SC16 GaAs [Pa-3], Te substituting for Ga, 1 in 32 / r2SCAN+D4+SOC (remark: doubtful: it includes the strain energy of another functional's geometry) / energy of substitution 2.2 eV
AsGa$_3$P$_2$ [P3m1, no. 156], $\mathrm{Cd_{Ga}}$ (site 4 of 6), site fraction 1/18 / r2SCAN+D3(BJ) / energy of substitution 1.4 eV
Hf2TiNbSi8 [Pm], Zr substituting for Hf (site 1 of 2), 1 in 4 / MACE-MPA-0 (machine-learned potential) / energy of substitution -0.1 eV
beta-SiZr [Cmcm, no. 63], $\mathrm{Pt_{Si}}$, site fraction 1/12 / SevenNet-0 (machine-learned potential) / energy of substitution -0.2 eV
Cd$_5$Se$_2$Te$_3$ [Cm, no. 8], $\mathrm{I_{Se}}$, site fraction 1/6 / GGA-PBEsol / energy of substitution 0.8 eV
chalcostibite CuS$_2$Sb, $\mathrm{C_{S}}$ (3-fold site), site fraction 1/16 / MACE-MPA-0+D3(BJ) (machine-learned potential) / energy of substitution 3.6 eV
double perovskite GeLa$_2$MgO$_6$, $\mathrm{Y_{La}}$, site fraction 1/8 / r2SCAN+D3(BJ)-ATM / energy of substitution 0.3 eV
B$_3$Ga$_2$P$_5$ [Imm2, no. 44], $\mathrm{Sn_{P}}$ (next to 1 B), site fraction 1/15 / LDA (remark: doubtful: it includes the strain energy of another functional's geometry) / energy of substitution 2.3 eV
Hf$_3$Sb [P1, no. 1], $\mathrm{Bi_{Sb}}$, site fraction 1/8 / N12 (remark: doubtful: it includes the strain energy of another functional's geometry) / energy of substitution 1.3 eV
BiS$_2$Sc$_4$ [P2$_1$/m, no. 11], $\mathrm{Sn_{Bi}}$, site fraction 1/4 / PET-MAD-S 1.6 (machine-learned potential) / energy of substitution 0.0 eV
Mg$_2$N$_4$TiZr [P2/m, no. 10], $\mathrm{C_{N}}$ (next to 3 Mg, 1 Ti and 2 Zr), site fraction 1/16 / PET-OMat-S (machine-learned potential) / energy of substitution 3.6 eV
monoclinic O$_4$WZn, $\mathrm{As_{O}}$ (2-fold site), site fraction 1/16 / HSE (remark: doubtful: it relaxed to a cell whose proportions differ from the given one's by over 8%) / energy of substitution 5.5 eV
STeZn$_2$ [R3m, no. 160], $\mathrm{P_{S}}$ (site 1 of 2), site fraction 1/8 / MACE-MPA-0 (machine-learned potential) / energy of substitution 1.0 eV
Cu$_9$Hf$_2$Sc [C2/m, no. 12], $\mathrm{Au_{Cu}}$ (site 3 of 3), site fraction 1/27 / r²SCAN / energy of substitution -0.3 eV
Al$_{12}$Mo [Im$\bar{3}$, no. 204], Mo-site vanadium, site fraction 1/4 / HSE (remark: doubtful) / energy of substitution 0.6 eV
AsIrZr [P31m, no. 157], $\mathrm{Ge_{As}}$ (next to 3 Ir and 6 Zr), site fraction 1/9 / r2SCAN+rVV10 (remark: doubtful: it includes the strain energy of another functional's geometry) / energy of substitution -0.1 eV
Ag$_2$Ga$_2$SeTe$_3$ [C2, no. 5], $\mathrm{Sb_{Te}}$ (site 2 of 2), site fraction 1/12 / GGA-PBEsol (remark: doubtful) / energy of substitution 1.0 eV
NiAs-type AlAs, $\mathrm{Ta_{Al}}$, site fraction 1/18 / r²SCAN / energy of substitution 0.3 eV
ZrI2Cl [Amm2], Br substituting for I (site 2 of 3), 1 in 16 / r2SCAN+D3(BJ) / energy of substitution -0.5 eV
Al$_5$CoSc$_3$ [Amm2, no. 38], $\mathrm{Ni_{Co}}$, site fraction 1/4 / GGA-PBEsol / energy of substitution -0.4 eV
BaTiO3 [Amm2], Te substituting for Ti, 1 in 6 / HSE / energy of substitution 7.8 eV
sodalite-type Al$_6$Ca$_4$O$_{13}$, $\mathrm{Ni_{Al}}$, site fraction 1/12 / LDA (remark: doubtful: it includes the strain energy of another functional's geometry) / energy of substitution 7.4 eV
BaPd$_6$Sb$_4$ [P$\bar{6}$m2, no. 187], $\mathrm{As_{Sb}}$ (9-fold site), site fraction 1/12 / MACE-MPA-0 (machine-learned potential) / energy of substitution 0.4 eV
Al$_8$Mn$_4$Sc [C2/m, no. 12], $\mathrm{Tl_{Al}}$ (12-fold site), site fraction 1/16 / GGA-PBEsol / energy of substitution 2.2 eV
GeSi$_5$Sn$_6$ [Pm, no. 6], $\mathrm{Ga_{Si}}$ (site 3 of 5), site fraction 1/10 / r²SCAN / energy of substitution -0.2 eV
Sb$_4$Te$_3$ [R$\bar{3}$m, no. 166], $\mathrm{Se_{Te}}$ (3-fold site), site fraction 1/12 / GGA-PBEsol / energy of substitution -0.1 eV
TaIr3 [R-3m], Nb substituting for Ta (site 1 of 2), 1 in 12 / GGA-PBEsol / energy of substitution 0.2 eV
Ga$_3$In$_4$N$_7$ [Cm, no. 8], $\mathrm{As_{N}}$ (site 6 of 7), site fraction 1/21 / PET-OMat-S (machine-learned potential) / energy of substitution 1.8 eV
Ba$_5$InPt$_2$ [Fmmm, no. 69], $\mathrm{Ge_{In}}$, site fraction 1/4 / r2SCAN+SOC (remark: doubtful: it includes the strain energy of another functional's geometry) / energy of substitution -0.3 eV
CdCl$_3$K [Imma, no. 74], $\mathrm{Ga_{Cd}}$, site fraction 1/6 / LDA (remark: doubtful: it includes the strain energy of another functional's geometry) / energy of substitution 0.7 eV
NbW6Mo [P4/mmm], Sc substituting for Nb, 1 in 4 / r²SCAN / energy of substitution 0.8 eV
AgCu$_6$ [I4/mmm, no. 139], $\mathrm{Pt_{Ag}}$, site fraction 1/5 / r2SCAN+SOC (remark: doubtful: it includes the strain energy of another functional's geometry) / energy of substitution -0.7 eV